Simulation summary

An O atom (bonded to 4 In; 2.88 Å from the defect) at an O vacancy holding one H (charge +1; as H on metal; the missing O was bonded to 4 In; nearest metals In at 2.0 Å, In at 2.0 Å, In at 2.3 Å, In at 3.6 Å and In at 3.6 Å) in a-InGaZnO (In:Ga:Zn = 5:1:3) was studied in LAK on r2SCAN geometries (remark: such values missed their lab check; a learned potential made the glass), where its ¹⁷O C_Q equals 3.29 MHz.

The reaction O(surface) + 2 HF(g) → 2 F(surface) + H2O(g) on α-cristobalite SiO₂(101) surface carrying 4.9 fluorine atoms per nm² on which 2.5 oxygen atoms per nm² have then been exchanged for 2 F apiece (1.63 nm^2 surface supercell) was studied in RPBE//r2SCAN+rVV10 (remark: not checked against measurements), where its incremental reaction energy, averaged from 1.8 per nm² up to this coverage equals -0.76 eV.

erbium- and fluorine-doped TiO₂ anatase (1 Er in place of titanium and 1 F in place of oxygen in 16 formula units) (Pmm2 symmetry, lowest in energy of the configurations tested, relaxed at zero stress, axes as in ideal anatase (a ≤ b)) was studied in DFT-LDA (remark: not checked against measurements), where its cell parameter a equals 3.747 angstrom, its b-axis lattice constant equals 3.765 angstrom, its lattice constant c equals 9.669 angstrom and its volume per formula unit equals 34.11 Å³.

Within LAK on r2SCAN geometries, the F-43m AlAs host with tin incorporated at 3.12% of the aluminum lattice positions (6.8×10²⁰ cm⁻³) (without spin-orbit coupling, periodic arrangement of neutral dopant atoms, undoped bulk r2SCAN cell dimensions) (remark: the same calculation in HSE06 missed its lab check; its carriers are neither clearly free nor bound) is found to have a calculated doping-induced change in the separation of the host-like conduction and valence band edges of -0.015 eV.

the ligand redistribution ZrHCl₃(g) + SiH₄(g) → ZrH₂Cl₂(g) + SiH₃Cl(g) was studied in transition-state theory with Eckart tunneling on ωB97M-V//ωB97X-D3(BJ) (remark: not checked against measurements), where its log₁₀ of the rate coefficient in cm³ molecule⁻¹ s⁻¹ at 100 °C in the high-pressure limit equals -27.9, its log₁₀ of the rate coefficient in cm³ molecule⁻¹ s⁻¹ at 200 °C in the high-pressure limit equals -24.9, its log₁₀ of the rate coefficient in cm³ molecule⁻¹ s⁻¹ at 300 °C in the high-pressure limit equals -22.9 and its log₁₀ of the rate coefficient in cm³ molecule⁻¹ s⁻¹ at 400 °C in the high-pressure limit equals -21.5.

Rh(C2H4)2Cp adsorbed on Rh(211) precovered with 7.9 NH per nm² (cell cross-section 1.78 nm^2) was studied in rev-vdW-DF2 (remark: this method missed its lab check on clean surfaces), where its formation energy (against Rh(C2H4)2Cp(g)) equals -0.86 eV.

the gas-phase reaction [Ba(OMe)2]2 → 2 Ba(OMe)2 was studied in ωB97M-V//PBE0-D3(BJ) (remark: not checked against measurements), where its G(products) − G(reactants) at 500 K and 1 bar equals 110 kJ mol⁻¹ and its G(products) − G(reactants) at 700 K and 1 bar equals 71 kJ mol⁻¹.

tungsten at the coincidence-lattice interface of copper (111) with the titanium-terminated (111) face of TiN (solute coverage 1 atom per 0.66 nm², 4:3 coincidence cell, 30° rotation, TiN strained -2.4% and -2.4%) was studied in DFT (PBEsol) (remark: the same calculation in r2SCAN missed its lab check; an idealized interface, with no sites tried inside the TiN; the conductor would break within itself first), where its Rice-Wang change in work of separation per solute atom, solute on the Cu fracture surface (negative if embrittling) equals 0.87 eV.

A Ga atom (bonded to 4 O; to 5 O without the defect; 2.51 Å from the defect) at an O vacancy (charge 0; the missing O was bonded to 3 Ga; nearest metals Ga at 1.4 Å, Ga at 1.7 Å, Ga at 2.5 Å, Ga at 3.3 Å and Ga at 3.4 Å) in Ga₂O₃ in the amorphous phase was studied in r2SCAN meta-GGA (remark: not checked against measurements; a learned potential made the glass; with the core hole its sign may differ), where its initial-state ΔBE(Ga 1s) vs. the Ga mean in the defect-free film equals 0.49 eV and its Ga 1s binding energy shift in the initial-state approximation, relative to the same atom without the defect equals 0.07 eV.

A C atom (bonded to 3 H and In; C-In 2.19 Å) of intact adsorbed InMe3 on pristine monoclinic ZrO₂(1̄11) (adsorption density 0.75 nm⁻²) was studied in PBEsol ΔSCF on r2SCAN+rVV10 geometries (remark: not checked against measurements), where its C 1s CLS (ref.: C bonded to 3 H and In in InMe3 gas) equals -0.86 eV.

Within r2SCAN molecular dynamics, one impact of a neutral 35 eV Ar atom on rearranged NH₂/NH-functionalized a-Si₃N₄ surface (incidence angle 0° from the normal, aiming point displaced 0.1 Å from the centre of the widest gap between the outermost atoms, closest approach of the incident line 1.87 Å to H 2.1 Å down and 0.54 Å to N 3.1 Å down from the top, substrate temperature 0 K, depths taken below the uppermost host atom, with negative values above it) (remark: one trajectory, not a mean; a learned potential made the glass) is found to have a distance from the projectile to the nearest atom at 293.9 fs of 2.59 angstrom and a distance from the projectile to the nearest atom at 349.9 fs of 3.48 angstrom.

Within ωB97X-D3(BJ), gaseous LaCl3(CO)⁻ (doublet, anion of: carbonyltrichlorolanthanum) is found to have a Hirshfeld charge on La of 0.59 e, a minimum Hirshfeld atomic charge q(Cl) of -0.42 e, a most positive Hirshfeld charge on a single Cl atom of -0.40 e, a charge on the carbonyl ligand from Hirshfeld population analysis of -0.35 e, a La Hirshfeld spin population of 0.28 and a lowest Hirshfeld spin population among the chlorine atoms of 0.01.